DFT results

Compound, System, Functional, Result
gaseous Y(NCO)3⁻, "doublet, anion of: tris(isocyanato)yttrium", ωB97X-D3(BJ), net atomic charge of yttrium in the Hirshfeld scheme 0.52 e; Hirshfeld charge on each isocyanato ligand -0.51 e; Hirshfeld spin density on Y 0.92; Hirshfeld spin population on each isocyanato ligand 0.03
gaseous Y(iPr)Cl2⁻, "doublet, anion of: dichloro(isopropyl)yttrium", ωB97X-D3(BJ), net atomic charge of yttrium in the Hirshfeld scheme 0.17 e; Hirshfeld charge of the iPr ligand -0.37 e; Hirshfeld net atomic charge on each chlorine -0.40 e; Hirshfeld spin density on Y 0.85; Hirshfeld spin population on the isopropyl ligand 0.12; spin population (Hirshfeld) of each chlorine atom 0.02
gaseous YH(NMe2)2, name: bis(dimethylamido)hydridoyttrium, ωB97X-D3(BJ), net atomic charge of yttrium in the Hirshfeld scheme 0.77 e; Hirshfeld charge q of the H atom bonded only to the central Y -0.29 e; stockholder (Hirshfeld) charge on each dimethylamido ligand -0.24 e
gaseous YCp2H, name: bis(cyclopentadienyl)hydridoyttrium, ωB97X-D3(BJ), net atomic charge of yttrium in the Hirshfeld scheme 0.54 e; Hirshfeld (stockholder) charge per cyclopentadienyl fragment -0.13 e; Hirshfeld charge q of the H atom bonded only to the central Y -0.28 e